Calculated properties

compound  space group  case  method  workfunction [eV]
MoP2  C2/m  (100) surface, 3.7 Å film  DFT-PBE  4.6